DFT results

According to GFN1-xTB (tight binding), SnSi$_{5}$Ge$_{5}$C [Cm, monoclinic] has a mixing energy relative to SnSi$_{5}$Ge$_{6}$ and SnSi$_{5}$C$_{6}$ in the Cm structure of 76.74 meV atom⁻¹.